With HSE06, we obtain for a neutral Sr interstitial in SrPd4Si (space group Pmma) (24-atom cell) an electronic density of states near the Fermi level (within about 0.4 eV) of 0.316 states/eV per atom.
Calculations on In_Mg in MgV2O6 (space group C2/c) (1 in every 4 substituted) with r²SCAN yield a ΔE_sub of 3.2 eV.
With PBEsol+D3(BJ), we obtain for SrAgGe3 (space group I4mm) (remark: doubtful: it includes the strain energy of another functional's geometry) an E_f of -0.4 eV per atom.
With SevenNet-l3i5+D3(BJ) (machine-learned potential), we obtain for ZrSOI2 (space group P-1) a compression modulus of 19 GPa.
Calculations on Mg4SeSTe2 (space group I-4) with PBEsol+D3 yield a compression modulus of 45 GPa.
Calculations on V_La⁰ (16-fold site) in La2Pd5Zn2 (space group P4/mmm) (periodic cell with 36 atoms) with GGA-PBEsol yield an electronic density of states near the Fermi level (within about 0.4 eV) of 0.367 states/eV per atom.
With r²SCAN, we obtain for the (10-10) surface of Pd2Ag7 (space group P-31m) (12.8 Å film) a mean nearest-neighbor separation of 2.801 Å, an extent of the slab's atomic coordinates along the surface normal of 11.47 Å and a shortest nearest-neighbor distance of 2.729 Å.
With N12-SX, we obtain for the (11-20) surface of CsHgTlCl6 (space group P312) (13.7 Å film) a computed band gap Eg of 3.6 eV.
With r²SCAN, we obtain for V_Pd⁰ in Cs2PdTe2 (space group Pbam) (periodic cell with 30 atoms) an average outward displacement of the defect's nearest neighbors of -0.043 Å and a maximum atomic displacement in the host lattice of 0.385 Å.
With r2SCAN+D4, we obtain for V_Ag⁰ in LaAgSeTe (space group R-3m) (32-atom supercell, elemental reference states) an energy of formation of 0.8 eV.
With AM05, we obtain for V_Sr⁰ in Sr3RuO6 (space group R-3) (40-atom supercell, elemental reference states) (remark: doubtful: it includes the strain energy of another functional's geometry) an energy of formation of 6.7 eV.
With HSE06, we obtain for ordered Mg0.25Cd0.75Te (space group Cm) a cell volume per atom of 35 Å^3/atom.
With r²SCAN, we obtain for a (110) film of TiMoC (about 8 Å thick, with Hf for the outermost Ti) an electron work function of 3.2 eV.
With r²SCAN, we obtain for a (110)-oriented Ti2TaMo3 surface (space group P4mm) (4.4-Å-thick slab) an electronic density of states near the Fermi level (within about 0.2 eV) of 1.246 states/eV per atom.
Calculations on a neutral Pt vacancy (site 1 of 4) in Ca2ScPt7P3 (space group I-4m2) (26-atom cell) with r²SCAN yield an average outward displacement of the defect's nearest neighbors of -0.003 Å and a maximum atomic displacement in the host lattice of 0.059 Å.
With optB86b-vdW, we obtain for a (001)-oriented HfMoGe surface (space group Pnma) (12.4-Å-thick slab) an electron work function of 4.5 eV.
With r²SCAN, we obtain for Au_Mo (6-fold site) in β′-MoO3 (space group P2_1/c) (1 in every 8 substituted) a ΔE_sub of 11.7 eV.
With WC, we obtain for EuRhAl4Si2 (space group P4/mmm) an electronic density of states near the Fermi level (within about 0.4 eV) of 0.508 states/eV per atom, a spin polarisation in the vicinity of the Fermi level of 50.26 % and a largest local spin magnetic moment μ_spin of 6.660 μ_B.
With vdW-DF3-opt2, we obtain for Nb_V in Ti2VMo5 (space group I4/mmm) (1 in every 4 substituted) an electronic density of states near the Fermi level (within about 0.4 eV) of 1.024 states/eV per atom.
Calculations on Ag2HgGeS2Se2 (space group Fmm2) with GGA-PBEsol yield a cell volume per atom of 24 Å^3/atom.
Calculations on V_Sb⁰ (next to 3 Sn) in BaGaSnSb3 (space group P2_1/m) (periodic cell with 24 atoms) with HSE06 yield an electronic density of states near the Fermi level (within about 0.4 eV) of 0.223 states/eV per atom.
With HSE06, we obtain for Te_S (site 1 of 3) in a sheet of ordered PtS1.5Se0.5 (16.7% Te-doped) a lattice parameter a of 3.611 Å, a length of lattice vector b of 12.52 Å, a thickness between the outermost atoms of 2.763 Å, a doped-site bond distance d_avg, averaged over the 3 nearest neighbours of 2.615 Å and a per-atom area change ΔA/A0 of 3.087 %.
With GGA-PBEsol, we obtain for Ba2ZnAl2 (space group C2/m) an electronic density of states near the Fermi level (within about 0.4 eV) of 0.777 states/eV per atom.
Calculations on a neutral Ca vacancy in perovskite CsCaH3 (space group Pm-3m) (40-atom cell, from the pure elements) with AM05 (remark: doubtful: it includes the strain energy of another functional's geometry) yield an energy of formation of 6.9 eV.
Calculations on a (110) film of La2Sc (about 10 Å thick, with Ce for the outermost La) with GGA-PBEsol yield a mean nearest-neighbor separation of 3.165 Å, a thickness between the outermost atoms of 7.245 Å and a distance from a substituted site to the nearest host atom in the film of 3.241 Å.
With GGA-PBEsol, we obtain for AlInGa3P5 (space group Cm) a cell volume per atom of 21 Å^3/atom.
Calculations on a (10-10)-oriented InSbSe2 surface (space group R-3m) (7.2-Å-thick slab) with GGA-PBEsol yield an E_surf of 0.3 J m⁻².
Calculations on a (11-20)-oriented KMnSbI6 surface (space group P312) (15.1-Å-thick slab) with r2SCAN+rVV10 (remark: doubtful: it includes the strain energy of another functional's geometry) yield an E_surf of 0.2 J m⁻².
With GGA-PBEsol, we obtain for V_Pd⁰ (6-fold site) in Ca2Pd3Sb2 (space group C2/m) (periodic cell with 28 atoms) an electronic density of states near the Fermi level (within about 0.4 eV) of 0.445 states/eV per atom.
With LDA, we obtain for the (100) surface of CeAgAs2 (space group P4/nmm) (6.1 Å film) an electronic density of states near the Fermi level (within about 0.2 eV) of 1.896 states/eV per atom, a spin polarisation in the vicinity of the Fermi level of 58.02 % and a largest local spin magnetic moment μ_spin of 0.592 μ_B.
With r2SCANh, we obtain for Ga2TaSbO8 (space group Cmmm) a computed largest energy gap near the Fermi level of 3.328 eV and a computed E_LUMO − E_HOMO of 3.328 eV.
Calculations on Mg_Pd⁰ in Mg3Y3PtPd2 (space group P31m) (54-atom supercell, elemental reference states) with GGA-PBEsol yield an energy of formation of 2.3 eV.